Calculated properties

gas-phase dissociative electron attachment e⁻ + GaMe2Et → GaMe2 + C2H5⁻ | r2SCAN-D4//ωB97X-D3(BJ) (remark: not checked against measurements) | thermochemical threshold energy at 0 K: 3.18 eV
amorphous InGaZnO4, O atom (bonded to 3 In and 1 Zn at 2.02 to 2.34 Å), defect-free, quenched sample 8 | r2SCAN with semicore states (remark: such values missed their lab check; a learned potential made the glass) | quadrupole coupling C_Q of ¹⁷O: -1.89 MHz